L10 AuCu, ε_biax = +1% in the (001) plane, all other strains zero by PET-OMat-S (machine-learned potential) -> E(ε) − E(0) 2.542 meV/atom, mean in-plane stress σ∥ (positive = tensile) 2.662 GPa
GeO₈Ti₂Zr (P2), -1.5% axial strain in the [010] direction by PET-OMat-S (machine-learned potential) -> E(ε) − E(0) 1.335 meV/atom, uniaxial stress (+ tensile, − compressive) -2.250 GPa